Computed values

DFT (r2SCAN) run on Ti5WRu4 (P4/mmm), on the lattice of V5WRu4 finished: bulk modulus = 308 GPa
PET-OMat-S (machine-learned potential) run on tetragonal ordered Cd₀.₆Hg₀.₄S₀.₈Se₀.₂ (I4̄m2) finished: bulk modulus = 50 GPa
DFT-PBEsol run on PdSnS (Pca21) finished: bulk modulus = 113 GPa
WC run on orthorhombic intermetallic MgYAu₂ (Amm2) (remark: doubtful: it relaxed to a cell whose proportions differ from the given one's by over 8%) finished: bulk modulus = 93 GPa